r²SCAN gives V3CrFe2 (space group P4/mmm) a DOS at EF of 0.62 per eV per atom.